Simulation summary

* NiPd7Cu4Sn4 (P-43m): DFT (r2SCAN) DOS near EF (about ±0.4 eV) 0.415 states/eV per atom
* TaW (P-1), neutral W vacancy (site 4 of 4), 32-atom cell: DFT (PBEsol) DOS near EF (about ±0.4 eV) 0.805 states/eV per atom